Calculated properties

* amorphous InGaZnO4 of low density (5.24 g/cm³), Ga atom (bonded to 4 O; 3.11 Å from the defect) at an O vacancy (charge 0; the missing O was bonded to 1 In and 2 Zn; nearest metals In at 1.7 Å, Zn at 1.7 Å, Zn at 2.9 Å, Ga at 3.1 Å and Ga at 3.3 Å): r²SCAN (remark: such values missed their lab check; a learned potential made the glass) ⁷¹Ga C_Q -12.1 MHz, asymmetry parameter η of the electric field gradient tensor 0.61